Simulation summary

We ran DD-r²SCAN on Ca on Ga's site next to Ge on Ga's site in wurtzite GaN (space group P63mc) (in its lowest form at each charge) (remark: not checked against measurements) and found that its lowest principal value of the elastic dipole (positive if it expands the crystal) (charge +1, Fermi level at the valence band top) is 9.5 eV, its middle principal value of the elastic dipole (positive if it expands the crystal) (charge +1, Fermi level at the valence band top) is 15.0 eV and its highest principal value of the elastic dipole (positive if it expands the crystal) (charge +1, Fermi level at the valence band top) is 15.3 eV.